Simulation summary

InPtSi (F-43m)
functional: DFT (PBEsol)
C44: 14.21 GPa
ħω_p (directional average): 6.693 eV
product of resistivity and electron mean free path, averaged over directions: 11.24 10⁻¹⁶ Ω m²
VRH Poisson's ratio: 0.434
polycrystalline longitudinal elastic wave velocity v_l: 3.927 km s⁻¹
v_t (polycrystal): 1.337 km s⁻¹

ZrCuAl (P63/mmc)
functional: MACE-MPA-0 (machine-learned potential)
C44: 67.32 GPa
VRH Poisson's ratio: 0.239
polycrystalline longitudinal elastic wave velocity v_l: 5.674 km s⁻¹
v_t (polycrystal): 3.322 km s⁻¹
θ_D from elastic constants: 428.6 K

AuGaTe2 (I-42d), ε_[110] = +3.6%, uniaxial
functional: MACE-MPA-0 (machine-learned potential)
volume per atom: 31.5 Å3/atom

SbScSr (I4/mmm)
functional: hybrid DFT (HSE06)
K_0: 47 GPa

Cl4Cs3Fr (Cmmm)
functional: PET-MAD-S 1.6 (machine-learned potential)
K_0: 14 GPa

Al4Ga3InP8 (R3m)
functional: DFT (LDA)
m_e*: 0.35 mₑ

Ga2AlB2N5 (Cm)
functional: MS-PBEl
calculated band gap: 2.89 eV

B3Ca4LaO10 (Cm), 5 GPa
functional: DFT (r2SCAN)
lowest zone-centre optic mode frequency (negative when imaginary): 28.10 cm^-1
mean high-frequency relative permittivity: 3.093
n_∞ (orientational average): 1.759

TeZn (R3m)
functional: DFT (PBEsol)
lowest zone-centre optic mode frequency (negative when imaginary): 26.02 cm^-1

AlCoPtTi (F222)
functional: DFT (r2SCAN)
remark: doubtful: the average over energy may be far from the value at the Fermi level itself, and can even change the other way
electronic density of states near the Fermi level (within about 0.4 eV): 0.551 states/eV per atom

Br6CuHfLi (R3)
functional: HSE06+D3(BJ)
volume per atom: 25.9 Å3/atom

AlN4Sc3 (R-3m), (0001) biaxial strain, ε = +2%
functional: hybrid DFT (HSE06)
calculated band gap: 1.21 eV

Hg2S5Zn3 (R3m), ε_[11-20] = -1%, uniaxial
functional: DFT (PBEsol)
remark: without LO-TO splitting
highest-frequency Γ mode without LO–TO splitting: 336 cm^-1

LiNbO6Sc2 (R3)
functional: SevenNet-0+D3(BJ) (machine-learned potential)
E_form: -3.08 eV/atom

Mg3Mn3Se4Te2 (P3m1), +2% biaxial strain in the (0001) plane
functional: DFT (r2SCAN)
remark: not the ground state
volume per atom: 28.8 Å3/atom

L12 CoNi3 (Pm-3m), (001) biaxial strain, ε = +1.6%
functional: SOGGA
lowest zone-centre optic mode frequency (negative when imaginary): 196.1 cm^-1